DFT results

## TaNbAsP [Imm2], (010) facet, film 3.4 angstroms in thickness
DFT (PBEsol) results
electron affinity: 4.82 eV